With DFT (PBEsol), we obtain for BiAlO3 [R-3] (at 4.5 GPa) a volume of 12.6 Å³/atom.
Calculations on orthorhombic Ho-Ni-Sn compound HoNiSn4 [Cmmm] with DFT (PBE) yield a volume of 23.5 Å³/atom.
Calculations on orthorhombic manganese iron boride (MnFe7B4) [Cmm2] with revTPSS yield a volume of 8.8 Å³/atom.
With DFT (PBE), we obtain for tetragonal calcium ruthenium niobium oxide (Ca2RuNbO6) [I4/m] a volume of 12.1 Å³/atom.
With DFT (PBEsol), we obtain for NiCu5 [C2/m] (-1.5% biaxial strain in the (001) plane) a volume of 10.9 Å³/atom.
Calculations on monoclinic CuGaSiO4 [Cc] (+1.5% biaxial strain parallel to (001)) with DFT (PBE) yield a volume of 12.1 Å³/atom.
Calculations on monoclinic scandium gallium aluminum nitride (Sc4GaAl3N8) [Pm] (uniaxially strained by +1% along [100]) with PET-OMAD-S (machine-learned potential) yield a volume of 10.0 Å³/atom.
With GFN1-xTB (tight binding), we obtain for Pb3CdSe4 [C2/m] (-1.5% biaxial strain in the (100) plane) a volume of 25.3 Å³/atom.